Calculated properties

When the reaction MoO2Cl2 → MoO2Cl* + Cl* at a full inhibitor layer of trimethoxy(phenyl)silane (bound by SiPh(OMe)3 → SiC9H13O3* + ½ H2; 1.3 per nm²), less one molecule per cell, on Mo (110), bare (1.54 nm² cell, gas at 10 Pa) is calculated with transition-state theory on r2SCAN+rVV10 (remark: not checked against measurements; an upper limit; with estimated vibrations), the log10 of the reactive sticking probability at 400 °C is 0.0.
When the reaction Ru(tmm)(CO)3 → Ru(tmm)(CO)2* + CO (Ru(tmm)(CO)3 = tricarbonyl(trimethylenemethane)ruthenium) at a full inhibitor layer of acetic acid (bound by AcOH + OH* → C2H3O2* + H2O; 3.4 per nm²), less one molecule per cell, on amorphous SiO2 with 4.1 OH per nm² (1.45 nm² cell, gas at 10 Pa) is calculated with transition-state theory on ωB97M-V//r2SCAN+rVV10 (remark: not checked against measurements; one patch of a glass that a learned potential made; the slab has a lower form; with estimated vibrations), the log10 of net reaction events per site per second at 150 °C, disregarding competing reactions is -13.9, the log10 of net reaction events per site per second at 250 °C, disregarding competing reactions is -11.6 and the log10 of net reaction events per site per second at 350 °C, disregarding competing reactions is -10.0.